Pd (palladium) (Fm-3m, #225), point defect Ar_i, alternative low-energy site, Ar coordinated by 6 Pd, host Pd displaced off lattice sites, 1.38 Å from the nearest ideal Pd site; r2SCAN (remark: run without spin, though r2SCAN would give the crystal moments); shortest argon-palladium distance: 2.22 angstrom
amorphous gallium zinc oxide with an atomic Ga:Zn ratio of 5:1, O atom (of a hydroxyl; neighbours Ga at 1.84 Å (which has 4 O), Ga at 1.89 Å (5 O); H at 1.044 Å; 1.04 Å from the defect) at interstitial H (charge +1; as a hydroxyl; nearest metals Ga at 2.3 Å, Ga at 2.4 Å, Zn at 2.4 Å, Ga at 2.7 Å and Ga at 2.8 Å); LAK with a full core hole on r2SCAN geometries (remark: such values missed their lab check; a learned potential made the glass); O K-edge absorption onset shift relative to the same atom without the defect: 1.61 eV; O K-edge NEXAFS centroid shift referenced to the same atom without the defect: 1.48 eV
LiF(100) slab, ligand transfer F* + SiH4 → H* + SiH3F, which hands H to a top Li atom (originally bonded to 5 F), periodic surface cell, 1.18 nm² in area; r2SCAN+rVV10 (remark: the product has a lower form); bond distance of the new H–Li bond in the final state: 1.78 angstrom
Si (silicon) (P6_3/mmc, #194), hexagonal-diamond structure, in shear on (10-10) along [-12-10], other stresses relaxed; HSE06 on r2SCAN geometries (remark: the same calculation in r2SCAN missed its lab check); ideal shear strength (estimated at the r2SCAN peak strain): 11.2 GPa
c-indium oxide, point defect Ba_In, In site with S6 symmetry, charge state -1, free-carrier scattering neglected, defect concentration 1 × 10²⁰ cm⁻³; r2SCAN + T-matrix and Boltzmann transport (remark: this method missed its lab check on dopants that give free carriers; the defect's scattering is probably a little low); average inverse relaxation time for phonon-defect scattering at 0.5 THz (force-constant change ΔK only): 0.037 ns⁻¹; average inverse relaxation time for phonon-defect scattering at 1 THz (force-constant change ΔK only): 0.85 ns⁻¹; average inverse relaxation time for phonon-defect scattering at 1.5 THz (force-constant change ΔK only): 79 ns⁻¹; average inverse relaxation time for phonon-defect scattering at 2 THz (force-constant change ΔK only): 23 ns⁻¹; average inverse relaxation time for phonon-defect scattering at 3 THz (force-constant change ΔK only): 66 ns⁻¹; average inverse relaxation time for phonon-defect scattering at 4 THz (force-constant change ΔK only): 61 ns⁻¹
H interstitial defect near the SiO2–GaN(1-100) interface, 3.3 Å from interface 1 in a-SiO2, bonded to 1 O for q = +1 and to 1 Si for q = -1; HSE06 (remark: one site in one model; one charge is only metastable; its depth differs with its charge; this method missed its lab check; includes rebonding); mass-weighted atomic displacement on charge capture or emission, ΔQ (+1/-1): 8.6 amu^½ Å
(In, Sb) co-doped anatase TiO2 (1 In_Ti + 1 Sb_Ti in 16 f.u.), most favorable arrangement found, P1 symmetry, no external stress; HSE06 on r2SCAN+rVV10 geometries (remark: not checked against measurements); calculated electronic band gap: 3.77 eV
HfSiO4 (I41/amd), N on O's site next to a vacancy of O, in its lowest form at each charge; r2SCAN (remark: not checked against measurements); lowest eigenvalue of the elastic dipole tensor in charge state -1, with the Fermi level at the VBM (positive for lattice expansion): -3.5 eV; intermediate principal component of the defect elastic dipole in charge state -1, Fermi energy at the valence-band maximum, positive for a defect that expands the host: 0.2 eV; highest elastic dipole principal value for the defect with charge -1, Fermi level at the top of the valence band (expansion positive): 0.5 eV
reconstruction of the clean β-phase Si3N4 (0001) face, after HF adsorption (2.7 molecules nm⁻²), periodic surface cell, 1.50 nm² in area; r2SCAN+rVV10 (remark: a rebuilt layer, which a real surface needn't reach); shift of the vacuum level from the unmodified surface, relative to the potential deep in the slab: -0.45 eV
the first transition state in the aqueous oxidation of the Si-Si bond of SiH(OH)-SiH2 in the ring SiH(OH)(SiH2)5 (a cluster model of amorphous silicon) by H2O2, 3 further explicit waters, etchant at 1 mol/L, multistep oxidation; at this point: Si-O forms and 3 H transfers; ωB97M-V/SMD//B3LYP-D4; Wiberg bond order between the central Si and the leaving Si: 0.89; partial charge on the central Si from IAO population analysis: 0.81 e; leaving-silicon IAO charge: 0.14 e; WBI of the forming Si–O bond: 0.38
cubic scandium oxide, point defect Mg_Sc, 6-fold O-coordinated Sc site, mean distance 2.12 Å, total magnetic moment 1 μB for q = 0 and 0 μB for q = -1, metastable configuration for q = 0; DD-r2SCAN (remark: the same atoms are lower as another defect; from an extrapolated curve; such barriers missed their lab check, and real ones can be far lower); classical barrier for hole capture at charge state -1 (configuration-coordinate diagram): 0.00 eV; ΔE_b for h⁺ capture (Marcus), initial charge state -1: 0.01 eV
amorphous gallium zinc oxide with an atomic Ga:Zn ratio of 1:1, O atom (bonded to 1 Ga and 2 Zn; 3.97 Å from the defect) at an O vacancy holding two H (charge 0; as two H on metals; the missing O was bonded to 1 Ga and 2 Zn; nearest metals Ga at 1.8 Å, Zn at 2.0 Å, Zn at 2.1 Å, Zn at 2.8 Å and Zn at 3.7 Å); r2SCAN (remark: such values missed their lab check; a learned potential made the glass); oxygen-17 quadrupolar coupling C_Q: 4.93 MHz; η_Q: 0.41
the gas-phase protolysis Rh(CH2CHCHCH2)Cp + HCl → Rh(CH2CHCHCH2)Cl + CpH; PW6B95-D3(BJ)//ωB97X-D3(BJ) (remark: the same calculation in ωB97M-V missed its lab check on activation energies; part of the path wasn't followed, so the barrier may be higher); enthalpy barrier at 298 K with respect to the free reactants on the singlet potential energy surface: 97.9 kJ/mol
gas-phase adduct of W(CH3)6 with HCOOH preceding protonolysis to W(HCOO)(CH3)5 and CH4, multiplicity: singlet; PW6B95-D3(BJ)//ωB97X-D3(BJ) (remark: not checked against measurements); relative enthalpy ΔH at 298 K (isolated reactants taken as zero): -16.2 kJ/mol
an O vacancy holding one H in amorphous In-Si-Zn oxide (In:Si:Zn = 3:1:2), charge +1, with H bonded to Zn at 1.62 Å, Zn at 2.20 Å, In at 2.34 Å, and 2.75 Å from the nearest O; r2SCAN (remark: a learned potential made the glass; this method's wavenumbers just missed their lab check); maximum harmonic vibrational wavenumber of H: 1442 cm-1; Bader charge of H: -0.44 e
baddeleyite-type hafnium oxide, In_Hf-Y_Hf associate, charge -1, spin 1/2, about C1 symmetry, nucleus: Hf with 7 O at 2.03 to 2.24 Å, 2.13 Å from the atom with the most spin; r2SCAN on HSE06 geometries (remark: this charge is never the stable one); ∫(ρ↑ − ρ↓) dV over the atom's Voronoi cell: -0.011 electrons
Zr-doped Cu(100) (one substitutional dopant, site 1.8 Å below the surface); rev-vdW-DF2; Zr z-coordinate relative to the top atoms of the clean slab (positive towards vacuum): -1.61 angstrom; off-site relaxation distance of zirconium: 0.15 angstrom; shortest Zr–Cu distance: 2.60 angstrom; Bader charge on Zr: 1.36 e; largest shift in a host atom's position: 0.25 angstrom
zinc-blende SiGe (F-43m), Nb on Si's site, an ordered alloy, charge -1, spin 1, about Td symmetry, nucleus: Si with 4 Ge at 2.40 Å, 6.79 Å from the atom with the most spin, mean of 12 alike, the lower in isotropic coupling's size of 2 such; HSE06 (remark: the isotropic part lacks core polarization); ²⁹Si principal hyperfine coupling constant (smallest in magnitude): -0.55 MHz; ²⁹Si A-tensor principal component of second-largest magnitude: -0.55 MHz; largest-magnitude principal value of the ²⁹Si hyperfine tensor: -0.67 MHz
a Si dangling bond (backed by three Si) with added H near the interface of HfSiO4 on Si(001), 0.7 Å into the Si from interface 1, the upper (001) face of Si against HfSiO4; r2SCAN (remark: one site in one model; a lower structure may be missing; the same calculation in HSE06 missed its lab check); passivation energy E_pass vs. molecular H2 (E_F = E_v + E_g/2 of Si, exothermic if negative): -1.09 eV
In-Ga-Zn oxide (amorphous, 1:1:4 metal atomic ratio), O atom (bonded to 1 In and 3 Zn; 2.95 Å from the defect) at an O vacancy holding one H (charge -1; as H on metal; the missing O was bonded to 1 In and 3 Zn; nearest metals Zn at 1.7 Å, Zn at 1.9 Å, Zn at 2.0 Å, In at 2.4 Å and Zn at 3.6 Å); LAK on r2SCAN geometries (remark: such values missed their lab check; a learned potential made the glass; it may ionize in a larger cell; metals trap two of the electrons, and in HSE06 such forms are almost never as stable as charge +1; includes a lasting rearrangement of the glass; the sign means little, as η is near 1); oxygen-17 quadrupolar coupling C_Q: -1.69 MHz
amorphous In-Zn oxide (In:Zn = 5:1), O atom (neighbours In at 1.99 Å (which has 4 O), In at 2.15 Å (5 O), In at 2.21 Å (5 O); 1.94 Å from the defect) at an O vacancy (charge +2; the missing O was bonded to 3 In; nearest metals In at 1.9 Å, In at 2.0 Å, In at 2.2 Å, In at 3.7 Å and In at 3.9 Å), 1 eV broadening, energy scale calibrated to ZnO's measured peak; r2SCAN with half a core hole (remark: not checked against measurements; a learned potential made the glass); oxygen K-edge photoabsorption cross section at peak 1 of 3: 1.04 Mb; maximum cross-section σ_max of O K-edge absorption peak 2 of 3: 0.79 Mb; O K-edge XANES intensity at the top of peak 3 of 3 (as a cross section): 0.70 Mb
N2 on the hfac-covered Rh(111) surface (1.3 hfac nm⁻²), 1.57 nm² cell, hfac: hexafluoroacetylacetonate; rev-vdW-DF2; q_Bader(ads): -0.12 e; ΔΦ_ads: -0.01 eV; highest unscaled harmonic adsorbate frequency ω_max: 2183 cm-1
Mg-for-Ti substitutional defect at the coincidence heterointerface between C54 TiSi2(001) and Si-terminated 3C-SiC(111), one solute atom per 0.59 nm², matched at 3:7 surface cells, rotated by 10.7°, SiC strained by 1.6% and 1%, with a the shortest axis and c the longest; r2SCAN (remark: not checked against measurements; an idealized interface, with no sites tried inside the SiC); energy to move a solute from a substitutional site in bulk TiSi2 to the TiSi2 fracture surface (negative if bound): -2.41 eV
hexagonal La2O3 (P-3m1), Sr on La's site next to interstitial H, charge 0; r2SCAN; mean Bader charge on 2 O atoms at 1.9 Å from the defect centre: -1.40 e; Q_O (Bader, single atom at r = 2.4 Å from the defect centre): -1.38 e; Q_O (Bader, single atom at r = 3.0 Å from the defect centre): -1.44 e; Q_O (Bader, single atom at r = 3.1 Å from the defect centre): -1.38 e; Q_La (Bader, single atom at r = 3.2 Å from the defect centre): 2.08 e; Q_O (Bader, single atom at r = 3.3 Å from the defect centre): -1.45 e